Simulation summary

1. bare RuAl(110), P atom (in HP; bonded to H, and to 2 Ru of the surface) of reacted PH3 (split into HP (on Ru) and 2 × H (on Ru)), coverage 1.00 per nm²: PBEsol ΔSCF on r2SCAN+rVV10 geometries (remark: not checked against measurements; other products may be lower) core-level P 2p3/2 binding-energy shift (relative to P bonded to 3 H in gaseous PH3, after adding the adsorbate-free surface's work function) -3.07 eV